Simulation summary

At the r2SCAN+U level, cubic Cs2KMoF6 (Fm-3m) shows a mean net atomic charge of Cs from Bader analysis of 0.92 e, a mean net atomic charge of K from Bader analysis of 0.89 e, a mean net atomic charge of Mo from Bader analysis of 2.14 e and a mean net atomic charge of F from Bader analysis of -0.81 e.

According to r2SCAN+U, triclinic Fr6NiSi2O8 (P-1) has a mean net atomic charge of Fr from Bader analysis of 0.85 e, a mean net atomic charge of Ni from Bader analysis of 0.95 e, a mean net atomic charge of Si from Bader analysis of 3.27 e and a mean net atomic charge of O from Bader analysis of -1.58 e.

According to r2SCAN meta-GGA, monoclinic Pd4Au3Zn2 (C2/m) has a mean net atomic charge of Pd from Bader analysis of -0.12 e, a mean net atomic charge of Au from Bader analysis of -0.26 e and a mean net atomic charge of Zn from Bader analysis of 0.63 e.

According to r2SCAN meta-GGA, tetragonal Cu2AuGeS4 (I-42m) has a mean net atomic charge of Cu from Bader analysis of 0.60 e, a mean net atomic charge of Au from Bader analysis of 0.24 e, a mean net atomic charge of Ge from Bader analysis of 1.34 e and a mean net atomic charge of S from Bader analysis of -0.70 e.

According to r2SCAN meta-GGA, orthorhombic HfPdCu2 (Pmmn) has a mean net atomic charge of Hf from Bader analysis of 1.72 e, a mean net atomic charge of Pd from Bader analysis of -0.99 e and a mean net atomic charge of Cu from Bader analysis of -0.36 e.

According to r2SCAN meta-GGA, hexagonal Mg3RuRh2Ga3 (P-62m) has a mean net atomic charge of Mg from Bader analysis of 1.59 e, a mean net atomic charge of Ru from Bader analysis of -1.20 e, a mean net atomic charge of Rh from Bader analysis of -1.70 e and a mean net atomic charge of Ga from Bader analysis of -0.06 e.

According to r2SCAN meta-GGA, monoclinic SiP2O7 has a mean net atomic charge of Si from Bader analysis of 3.40 e, a mean net atomic charge of P from Bader analysis of 3.93 e and a mean net atomic charge of O from Bader analysis of -1.61 e.

According to r2SCAN+rVV10, monoclinic Fr4BiBr (C2/c) has a mean net atomic charge of Fr from Bader analysis of 0.65 e, a mean net atomic charge of Bi from Bader analysis of -1.74 e and a mean net atomic charge of Br from Bader analysis of -0.85 e.